a mean-field microkinetic model on optB88-vdW//rev-vdW-DF2 (worse than guessing on published processes) gives Rh-on-Rh(111) thermal ALD (dose order: Rh(COD)(acac), O2, CH3OH) (doses: 10 Pa for 2 s then 100 Pa for 10 s then 100 Pa for 10 s, with 5 s purges, acac: acetylacetonate, cod: 1,5-cyclooctadiene) (remark: this model missed its lab check; the model has no sink for the precursor's carbon, so any that stays limits growth; no growth of Rh, with solid C favoured; that may be false, as this functional puts deposition too far uphill) a net Rh growth per cycle (100 °C) of 0.00 atoms/nm².